{"compound": "Be3Sc2F12", "space_group": "P213", "method": "r²SCAN", "r2SCAN high-frequency relative permittivity": 1.82}
{"compound": "Rb2PaTaSe6", "space_group": "P63mc", "method": "r²SCAN", "r2SCAN high-frequency relative permittivity": 9.92}